Calculations on the gas-phase protolysis AlH(CH3)2 + PH3 → Al(CH3)2(PH2) + H2 with PW6B95-D3(BJ)//ωB97X-D3(BJ) (remark: the same calculation in ωB97M-V missed its lab check on activation energies) yield a ΔH‡ (298 K, singlet path, vs. separated reactants) of 52.9 kJ mol⁻¹.